Computed values

| Crystal | Symmetry | Functional | Remark | Energy of formation [eV per atom] | experiment |
|---|---|---|---|---|---|
| CoNi$_2$Sn$_2$S$_2$ | C2/m, no. 12 | DFT-LDA | doubtful: it includes the strain energy of another functional's geometry | -0.5 | - |
| In$_3$Ga$_3$AlBN$_8$ | Cm, no. 8 | PET-MAD-S 1.6 (machine-learned potential) | - | -0.4 | - |
| ordered Mg$_{0.6}$Zn$_{0.4}$O | Immm, no. 71 | GGA-PBEsol | - | -2.2 | - |
| aluminium arsenide | - | SCAN | doubtful: it includes the strain energy of another functional's geometry | -0.6 | formation enthalpy -116.3 kJ/mol, or -0.6027 eV/atom (zincblende, 300 K) |
| zinc telluride | - | DFT-LDA | - | -0.4 | formation enthalpy -28.5 kcal/mol (298 K) |
| Ga$_2$AlP$_2$Sb | I$\bar{4}$m2, no. 119 | r2SCAN+D3(BJ) | doubtful: it includes the strain energy of another functional's geometry | -0.4 | - |
| ordered Ga$_{1.5}$Al$_{0.5}$O$_3$ | R3, no. 146 | r2SCAN+rVV10 | doubtful: it includes the strain energy of another functional's geometry | -2.5 | - |
| ordered Hf$_{0.5}$Ti$_{0.5}$Si$_2$ | P2/c, no. 13 | PET-OMAD-S (machine-learned potential) | - | -0.6 | - |
| InGaMgO$_4$ | R3m, no. 160 | GGA-PBEsol | - | -2.1 | - |
| ordered Zn$_{0.5}$Cd$_{0.5}$SnO$_3$ | R3, no. 146 | GGA-PBE | - | -1.5 | - |
| Zn3Al2Si3N8 | Pm | DFT-LDA | - | -1.2 | - |
| Al$_6$P$_2$As$_3$Sb | Cm, no. 8 | r²SCAN | - | -0.6 | - |
| Sb$_3$Al$_2$GaP$_2$As$_4$ | Cm, no. 8 | GGA-PBEsol | - | -0.1 | - |
| ordered Ge$_{0.5}$Sn$_{0.5}$O$_2$ | Cmmm, no. 65 | GGA-PBE | doubtful: it includes the strain energy of another functional's geometry | -1.6 | - |
| FeNiB | Ima2 | GGA-PBEsol | - | -0.3 | - |
| IrPtSi$_2$ | P2$_1$/m, no. 11 | PW91 | - | -0.7 | - |